First-principles data

2H-tungsten diselenide, As_W defect by r2SCAN+rVV10 (remark: this charge state isn't settled) → d_min(As–Se), q = -2 2.53 angstrom, off-center distance of the As dopant, charge state -2 0.56 angstrom
alpha-germanium selenide, As_i defect by DD-RSH-CAM (remark: this charge state isn't settled) → d_min(As–Se), q = +1 2.47 angstrom, d_min(As–Se), q = -1 2.31 angstrom
2H-molybdenum diselenide, As_Mo defect by r2SCAN+rVV10 (remark: this charge state isn't settled) → d_min(As–Se), q = +1 2.49 angstrom, off-center distance of the As dopant, charge state +1 0.64 angstrom
wurtzite cadmium selenide (P6_3mc), As_Se defect by DD-RSH-CAM (remark: this charge state isn't settled) → d_min(As–Se), q = +5 2.42 angstrom, off-center distance of the As dopant, charge state +5 2.29 angstrom, d_min(As–Se), q = +3 2.43 angstrom, off-center distance of the As dopant, charge state +3 2.30 angstrom, d_min(As–Cd), q = 0 2.60 angstrom, off-center distance of the As dopant, charge state 0 0.07 angstrom